| compound | space group | case | theory | remark | result |
|---|---|---|---|---|---|
| SiH$_{3}$CH$_{3}$(ads) → CH$_{3}$(ads) + SiH$_{3}$(ads) on CoSi$_{2}$(111) (Si termination, Co precoverage 5.4 nm⁻²) | - | cell cross-section 1.12 nm^2 | RPBE//rev-vdW-DF2 | an adsorbed state may be short-lived; it may split as it lands; only an estimate, as no saddle converged | activation energy (E$_{a}$) relative to the adsorbed reactant state 0.78 eV |
| adsorbate-free α-Al$_{2}$O$_{3}$(0001) | - | etch step CF3I(g) → CF3 (on 1 O) + I (on 1 Al), with the surface's O-Al and O-Al formed (CF3I breaking its C-I bond), supercell cross-section 1.37 nm² | HSE06-D3(BJ)//r2SCAN+rVV10 | not checked against measurements | binding energy of the reactant to the surface (negative if bound) -0.73 eV; reaction energy from separated reactants to product -1.74 eV |
| amorphous oxide of Ga and Zn in the atomic ratio 2:1 | - | O atom (bonded to 3 Ga at 1.86 to 1.93 Å), pristine, quenched model 4 | r2SCAN with semicore states | such values missed their lab check; a learned potential made the glass | nuclear quadrupole coupling constant C_Q of ¹⁷O 5.88 MHz |
| a single Os adatom on bare NiSi(010), in the setting Pnma, whose b is the shortest axis | - | - | transition-state theory on RPBE with r2SCAN+rVV10's prefactor | the same calculation in r2SCAN+rVV10 missed its lab check on barriers; the thin slab distorts; the surface is metastable, as it has a lower form; the prefactor is assumed, and may be tenfold off | adatom hop rate per path along the easy diffusion direction at 25 °C 3.7e-13 s⁻¹; adatom hop rate per path along the easy diffusion direction at 100 °C 4.2e-08 s⁻¹; adatom hop rate per path along the easy diffusion direction at 250 °C 0.024 s⁻¹; adatom hop rate per path along the easy diffusion direction at 400 °C 37 s⁻¹ |
| Mo | Im-3m, cubic | W_Mo + H_i defect complex, periodic simulation cell of 108 sites | r2SCAN | - | W–H separation in the most stable configuration found 4.80 angstrom |
| monoclinic ZrO$_{2}$ | P2$_{1}$/c, monoclinic | pair made of a Si dopant on a Zr site and a Si dopant on a Zr site, charge +1, spin 1/2, about C1 symmetry, nucleus: Zr with 7 O at 2.04 to 2.37 Å, 2.16 Å from the atom with the most spin | HSE06 | the isotropic part is numerically unsure by about 3 MHz; the isotropic part lacks core polarization | isotropic hyperfine parameter a for zirconium-91 8.94 MHz |
| protonolysis reaction SiH$_{2}$FN(CH$_{3}$)$_{2}$(g) + HF(g) → SiHF$_{2}$N(CH$_{3}$)$_{2}$(g) + H$_{2}$(g) | - | - | PBE0-D3(BJ)//ωB97X-D3(BJ) | - | ΔH$_{r}$(T = 298 K) -137.1 kJ/mol |
| amorphous InGaZnO$_{4}$ with 6.9 OH groups/nm² | - | surface O atom (bonded to Zn and Ga, and to Si of the adsorbate; 0.4 Å below the adsorbate-free surface's top heavy atom) beside reacted SiH2(NEt2)2 (turned into C8H23N2Si (with H from the slab, on Ga and O)), θ = 0.43 nm⁻² | r2SCAN on r2SCAN+rVV10 geometries | one small patch, and a learned potential made the glass; the surface is metastable, as it has a lower form; other products may be lower | Bader charge on O in the ground state -1.48 e; O Bader charge (core-hole state, incl. hole charge) -0.88 e |
| single Br atom inserted into amorphous Ti$_{37}$Al$_{27}$C$_{36}$ | - | mean value for the set of cells | r2SCAN | not checked against measurements; a most stable site has a host atom moved to another place, and a lower one may have been missed; a site's energy may be too low, if the glass itself settled; the chain of hops may not join up in DFT; the glass itself settled at a site, which makes this unsure; a learned potential made the glass | zero-point correction to the activation energy of diffusion -0.01 eV |
| aqueous-phase reaction of H2O with SiH$_{2}$(SiH$_{3}$)-SiH$_{3}$ (Si cluster model) that breaks the Si-Si bond | - | pure water, 6 explicit water molecules added, direct reaction, no adduct formed | LC-ωPBE-D3(BJ)/SMD//B3LYP-D4 | this method missed its lab check; the change with temperature is unreliable | per-bond log10 TST rate (rate in s⁻¹) in water alone at T = 80 °C -7.0; per-bond log10 TST rate (rate in s⁻¹) in water alone at T = 160 °C -4.9 |
| amorphous oxide of In and Ga in the atomic ratio 1:5 | - | O atom (bonded to 1 In and 2 Ga; 2.54 Å from the defect) at interstitial H (charge -1; as a hydroxyl; nearest metals Ga at 2.5 Å, Ga at 2.5 Å, Ga at 2.6 Å, Ga at 2.6 Å and Ga at 3.0 Å) | LAK on r2SCAN geometries | such values missed their lab check; a learned potential made the glass; metals trap two of the electrons, and in HSE06 such forms are almost never as stable as charge +1; the sign means little, as η is near 1 | nuclear quadrupole coupling constant C_Q of ¹⁷O -4.68 MHz |
| H$_{2}$O$_{2}$* → OOH* + H* on Ir(111) already carrying 2.9 × 10¹⁴ CH$_{2}$CHCH$_{2}$/cm² | - | cell cross-section 1.03 nm^2 | harmonic transition-state theory on optB88-vdW//rev-vdW-DF2 | the same calculation in rev-vdW-DF2 missed its lab check on clean surfaces' barriers | log₁₀ of the forward rate constant k$_{f}$ (s⁻¹) at 200 °C 7.5; log₁₀ of the forward rate constant k$_{f}$ (s⁻¹) at 300 °C 8.2; log₁₀ of the forward rate constant k$_{f}$ (s⁻¹) at 400 °C 8.8 |
| monoclinic Ga$_{2}$O$_{3}$ | - | Ir dopant on a Ga site, oct. Ga site, uncharged, defect conc. 1E20/cm³ | HSE06 (partly with r2SCAN force constants) + T-matrix and Boltzmann transport | the same calculation in r2SCAN missed its lab check | ⟨τ$_{ph}$-def⁻¹⟩ at 1.5 THz (IFC perturbation only) 0.55 ns⁻¹; ⟨τ$_{ph}$-def⁻¹⟩ at 2 THz (IFC perturbation only) 2.0 ns⁻¹; ⟨τ$_{ph}$-def⁻¹⟩ at 3 THz (IFC perturbation only) 6.3 ns⁻¹; ⟨τ$_{ph}$-def⁻¹⟩ at 4 THz (IFC perturbation only) 27 ns⁻¹; ⟨τ$_{ph}$-def⁻¹⟩ at 6 THz (IFC perturbation only) 49 ns⁻¹ |
| clean GaAs(110) surface | - | N atom (in NH2; bonded to 2 H, and to Ga of the surface) of the adsorbed product of the step NH3 → NH2* + H* (NH3 dissociates at a bond to H), θ = 0.74 nm⁻² | HSE06 ΔSCF on r2SCAN+rVV10 geometries | its lab check passed, but had no case like this; the product may have lower forms | N 1s BE (vs. E$_{vac}$ of the adsorbate-free surface, one-point calibration to experiment) 401.82 eV |
| the aqueous cleavage of the Ge-Si bond of Ge(OH)F2-SiH3 (a cluster model of SiGe) by F⁻ | - | 3 further explicit waters, etchant at 1 mol/L, associative path | ωB97M-V/C-PCM//B3LYP-D4 | this method missed its lab check; ωB97M-V's barriers for Ge and SiGe are far above those from measured etch rates | effective activation Gibbs energy at 25 °C (maximum rise above the lowest preceding minimum, reactants included) 150.0 kJ/mol; log10 k (Eyring, per bond, k in s⁻¹, 25 °C, 1 M etchant) -13.5 |
| SiH$_{2}$F/Pt(111) adsorption system | - | - | rev-vdW-DF2 | - | nearest-neighbour Si_ads–Pt_surf distance 2.31 angstrom; d(F–Si) in the adsorbate 1.62 angstrom; d(Si–H) in the adsorbate 1.49 angstrom |